First-principles data

crystal, space group, functional, result
BaMnV2O8, C2/m, r²SCAN+U, EFG Vzz (Ba) -16.6 ×10²¹ V/m²; asymmetry parameter η of the Ba EFG tensor 0.07; Ba quadrupolar coupling constant CQ (absolute value) 94.5 MHz; highest nuclear quadrupole resonance frequency of barium 47.3 MHz; EFG Vzz (Mn) -0.88 ×10²¹ V/m²; asymmetry parameter η of the Mn EFG tensor 0.53
ScZrFeCo, P4mm, r2SCAN meta-GGA, EFG Vzz (Sc) 0.26 ×10²¹ V/m²; asymmetry parameter η of the Sc EFG tensor 0.00; Sc quadrupolar coupling constant CQ (absolute value) 1.37 MHz; highest nuclear quadrupole resonance frequency of scandium 0.293 MHz; EFG Vzz (Zr) 3.68 ×10²¹ V/m²; asymmetry parameter η of the Zr EFG tensor 0.00